Computed values

Calculations on a single Au atom adsorbed at a close-packed step of Nb(110) with PBEsol yield a first-neighbour Nb distance at the step foot of 2.64 Å, a Bader charge at the foot of the step of -0.89 e and an absolute Hirshfeld spin magnetic moment at the base of the step of 0.00 μ_B.
With r2SCAN+rVV10, we obtain for W on Mo(110)-supported pseudomorphic bilayer Nb (one adatom) (remark: the added element's arrangement is assumed) a shortest adatom–Nb bond length at the saddle point of the hop with the lowest activation energy of 2.41 Å, an adatom z coordinate at the saddle point of the easiest hop, with the clean surface's topmost atom at z = 0 of 1.80 Å, a Bader charge in the transition state (TS) of the easiest hop of -0.53 e and a size of the adatom's Hirshfeld spin moment at the activated state of the easiest hop of 0.00 μ_B.